First-principles data

a-SiO2 surface at a coverage of 4.1 OH/nm², band of the torsion of OH bonded to Si (one mode per cell) at the reacting site before the step O-H* + SiMe3(OEt) → O-SiMe2(OEt)* + CH4, 1.5 nm² cell | rev-vdW-DF2 (remark: such values missed their lab check in r2SCAN+rVV10; one small patch, and a learned potential made the glass; less sure, as it couples to atoms that were held) | harmonic vibrational wavenumber ν̃: 508 cm^-1
hydroxylated α-Al2O3(1-102), with 4.1 terminal OH and 4.1 bridging OH per nm², band of the bend of OH bonded to Al (one mode per cell) at the reacting site before the step O-H* + SiMe3(NMe2) → O-SiMe3* + HNMe2, 1.2 nm² cell | r2SCAN+rVV10 (remark: such values missed their lab check in r2SCAN+rVV10) | harmonic vibrational wavenumber ν̃: 755 cm^-1 | harmonic wavenumber ν̃ of the deuterated analogue (D instead of H): 588 cm^-1
GaN(10-10) passivated with one NH2 group on every outermost Ga and one H atom on every outermost N, band of the symmetric N-H stretch of weakly hydrogen-bonded NH2 bonded to Ga (4 modes per cell) at the reacting site before the step N-H* + HfCl4 → N-HfCl3* + HCl, 1.0 nm² cell | rev-vdW-DF2 | intensity-weighted harmonic frequency ΣI_iω_i/ΣI_i: 3282 cm^-1
bare Ru(0001) surface, band of the torsion of CH3 bonded to three Ru (mixed with the rock of CH3 bonded to three Ru; one mode per cell) at the reacting site after the step InMe3 → InMe2* + Me*, 1.0 nm² cell | GGA-PBEsol (remark: such values missed their lab check in r2SCAN+rVV10; the product may have lower forms) | harmonic vibrational wavenumber ν̃: 493 cm^-1